First-principles data

1. Ge(100)-(2×1), with one H on each dimer atom, O atom (in HO3; bonded to O, and to Ge of the surface) of reacted O3 (turned into HO3 (with H from the slab, on Ge)), coverage 0.78 per nm²: r2SCAN ΔSCF on r2SCAN+rVV10 geometries (remark: other products may be lower; less sure, as electrons probably drifted into a level that the hole pulls down) O 1s BE (vs. E_vac of the adsorbate-free surface, one-point calibration to experiment) 536.51 eV
2. clean h-La2O3(0001) surface, surface O atom (bonded to O and 3 La; 1.4 Å below the adsorbate-free surface's top heavy atom) beside reacted F2 (split into 2 × F (on La)), surface concentration Γ = 0.83 nm⁻²: r2SCAN ΔSCF on r2SCAN+rVV10 geometries (remark: its lab check passed, but had no case like this; other products may be lower; a little less sure, as it converged slowly) O 1s BE (vs. E_vac of the adsorbate-free surface, one-point calibration to experiment) 536.18 eV
3. clean Si(100)-p(2×2) with buckled dimers, O atom (in O4Ru; bonded to Ru, and to Si of the surface; O-Ru 2.01 Å, O-surface Si 1.63 Å; one of 2 alike) of reacted RuO4 (inserted into a surface Si-Si bond), surface concentration Γ = 0.85 nm⁻²: HSE06 ΔSCF on r2SCAN+rVV10 geometries (remark: its lab check passed, but had no case like this; other products may be lower) O 1s BE (vs. E_vac of the adsorbate-free surface, one-point calibration to experiment) 534.28 eV
4. pristine (101) facet of anatase TiO2, O atom (bonded to C, and to Ti of the surface) of intact adsorbed EtCOOH, surface concentration Γ = 0.86 nm⁻²: HSE06 ΔSCF on r2SCAN+rVV10 geometries O 1s BE (vs. E_vac of the adsorbate-free surface, one-point calibration to experiment) 537.90 eV, binding energy offset of the oxygen 1s photoemission peak from the substrate's own peak 2.26 eV
5. clean (10-10) surface of AlN, O atom (in C5H2F5O2; bonded to H and C, and to Al of the surface; donating an H bond to O) of reacted hexafluoroacetylacetone (enol) (split into C5H2F5O2 (on Al and N) and F (on Al)), surface concentration Γ = 1.08 nm⁻²: PBEsol ΔSCF on r2SCAN+rVV10 geometries (remark: its lab check passed, but had no case like this; other products may be lower) O 1s BE (vs. E_vac of the adsorbate-free surface, one-point calibration to experiment) 539.39 eV
6. hydroxylated wurtzite ZnO(10-10) slab with surface densities of 3.0 terminal OH, 3.0 bridging OH and 3.0 H2O per nm², surface O atom (bonded to H, and to Si of the adsorbate; accepting an H bond from O, donating an H bond to Cl; 0.9 Å above the adsorbate-free surface's top heavy atom) beside reacted SiMe3Cl (split into C3H10OSi (with OH from the slab, with no bond to the surface) and Cl (on Zn)), surface concentration Γ = 0.75 nm⁻²: r2SCAN ΔSCF on r2SCAN+rVV10 geometries (remark: its lab check passed, but had no case like this; other products may be lower) O 1s BE (vs. E_vac of the adsorbate-free surface, one-point calibration to experiment) 536.87 eV, binding energy offset of the oxygen 1s photoemission peak from the substrate's own peak 1.91 eV, O 1s core-level shift excluding final-state screening, relative to the same line of the substrate 0.19 eV, final-state component of the O 1s CLS (referenced to the substrate line) 1.72 eV
7. hydroxylated m-HfO2(-111) surface with terminal OH, bridging OH and H2O coverages of 2.3, 2.3 and 2.3 nm⁻², O atom (bonded to H and C; donating an H bond to O) of intact adsorbed HCOOH, surface concentration Γ = 0.76 nm⁻²: HSE06 ΔSCF on r2SCAN+rVV10 geometries (remark: its lab check passed, but had no case like this; at best metastable, as a reacted form is lower) O 1s BE (vs. E_vac of the adsorbate-free surface, one-point calibration to experiment) 538.20 eV, binding energy offset of the oxygen 1s photoemission peak from the substrate's own peak 3.48 eV
8. bare bixbyite In2O3(111), surface O atom (bonded to 3 In, and to Hf of the adsorbate; 0.2 Å above the adsorbate-free surface's top heavy atom) beside intact adsorbed HfCl4, coverage 0.56 per nm²: r2SCAN ΔSCF on r2SCAN+rVV10 geometries (remark: its lab check passed, but had no case like this; partly dissociated, with a bond stretched by over 18%; at best metastable, as a reacted form is lower) O 1s BE (vs. E_vac of the adsorbate-free surface, one-point calibration to experiment) 535.63 eV, binding energy offset of the oxygen 1s photoemission peak from the substrate's own peak 0.69 eV, O 1s core-level shift excluding final-state screening, relative to the same line of the substrate 0.43 eV, final-state component of the O 1s CLS (referenced to the substrate line) 0.26 eV
9. silylated SiO2 (α-cristobalite, (101) face) with 2.4 –OSi(CH₃)₃ and 2.4 residual OH per nm², O atom (in a molecule with no bond to the surface; bonded to 2 H; accepting an H bond from O, donating 2 H bonds to O) of intact adsorbed H2O, surface concentration Γ = 0.61 nm⁻²: HSE06 ΔSCF on r2SCAN+rVV10 geometries (remark: its lab check passed, but had no case like this; one of several forms of this termination) O 1s BE (vs. E_vac of the adsorbate-free surface, one-point calibration to experiment) 537.69 eV, binding energy offset of the oxygen 1s photoemission peak from the substrate's own peak 0.46 eV
10. bare Pt(111), O atom (in C4O4W; bonded to C; one of 4 alike) of the adsorbed product of the step W(CO)5* → W(CO)4* + CO* (earlier: W(CO)6 dissociates at its bond to CO), coverage 0.94 per nm²: RPBE ΔSCF on r2SCAN+rVV10 geometries (remark: its lab check passed, but had no case like this; the program warned about the relaxation's electronic state; the product may have lower forms) EB(O 1s) (EF = 0, calibrated to one experimental line) 531.59 eV
11. bare (0001) β-Si3N4, O atom (in C5HF6O2; bonded to C, and to Si of the surface; one of 2 alike) of reacted hexafluoroacetylacetone (enol) (split into C5HF6O2 (on N and Si) and H (on N)), surface concentration Γ = 0.67 nm⁻²: r2SCAN ΔSCF on r2SCAN+rVV10 geometries (remark: its lab check passed, but had no case like this; the surface is metastable, as it has a lower form; other products may be lower) O 1s BE (vs. E_vac of the adsorbate-free surface, one-point calibration to experiment) 537.64 eV
12. a-Al2O3 between two W(110) contacts (6.2 extra O/nm²), O atom (bonded to 2 Al at 1.77 to 1.87 Å and 1 W at 2.53 Å; bonded to the added W; 4.6 Å into the amorphous Al2O3 from the electrode's outer plane) at W on Al's site (2.4 Å into the amorphous Al2O3 from the electrode's outer plane) in a stack: PBEsol ΔSCF on r2SCAN geometries (remark: atoms' shifts narrowly missed their lab check; one small model of the interface; the stack has a lower, rebuilt form; includes a wider rearrangement of the stack; the oxide's binding energies are probably too high) O 1s core-electron binding energy (CEBE) from the Fermi level, with one-line calibration to experiment 530.12 eV